Computed values

1. Hg4CsP3 in No. 38: r2SCAN volume per atom 30.3 Å^3/atom